trigonal ordered W0.5Mo0.5Al5 (P312), neutral Al vacancy (site 3 of 5), 36-atom cell, from the pure elements by PET-MAD-S 1.6 (machine-learned potential) => formation enthalpy 1.75 eV
rhombohedral GaBP2 (R3m), neutral P vacancy (next to 3 B and 1 Ga), 28-atom cell, from the pure elements by r2SCAN (remark: doubtful: it includes the strain energy of another functional's geometry) => formation enthalpy 3.57 eV
cubic ordered Sn0.5Ge2.5N4 (F-43m), neutral Ge antisite on the N site (next to 3 Ge and 1 Sn), 28-atom cell, from the pure elements by PBEsol (remark: doubtful: it includes the strain energy of another functional's geometry) => formation enthalpy 6.29 eV
hexagonal Nb4VSe8 (P63/mmc), neutral Se vacancy (3-fold site), 26-atom cell, from the pure elements by MACE-MPA-0 (machine-learned potential) => formation enthalpy 2.94 eV
trigonal Ti3Ir3GeSi2 (P3), neutral Si vacancy (next to 6 Ir and 3 Ti), 27-atom cell, from the pure elements by vdW-DF-C09 (remark: doubtful: it includes the strain energy of another functional's geometry) => formation enthalpy 2.17 eV
tetragonal LaOI (P4/nmm), neutral O vacancy, 24-atom cell, from the pure elements by PBE (remark: doubtful: it includes the strain energy of another functional's geometry) => formation enthalpy 6.44 eV
trigonal HfZr2Se6 (P-3m1), neutral Hf vacancy, 36-atom cell, from the pure elements by LDA (remark: doubtful: it includes the strain energy of another functional's geometry) => formation enthalpy 7.16 eV
hexagonal NbWS2Te2 (P-6m2), neutral S vacancy, 24-atom cell, from the pure elements by PET-OMat-S (machine-learned potential) (remark: doubtful: it includes the strain energy of another functional's geometry) => formation enthalpy 2.76 eV
GeSi5N8 (I-4), neutral Si vacancy (site 1 of 2), 28-atom cell, from the pure elements by r2SCAN (remark: doubtful: it includes the strain energy of another functional's geometry) => formation enthalpy 10.41 eV
tetragonal Ru2Al3 (I4/mmm), neutral Al vacancy (next to 9 Al and 5 Ru), 25-atom cell, Al-rich by PBEsol => formation enthalpy 3.12 eV
tetragonal HfSi5N8 (I-4), neutral N vacancy (next to 3 Si), 28-atom cell, from the pure elements by r2SCAN (remark: doubtful: it includes the strain energy of another functional's geometry) => formation enthalpy 5.28 eV
monoclinic ordered Hg0.6Zn0.4Se0.2Te0.8 (Cm), neutral Se antisite on the Hg site (site 2 of 3), 30-atom cell, from the pure elements by r2SCAN => formation enthalpy 1.49 eV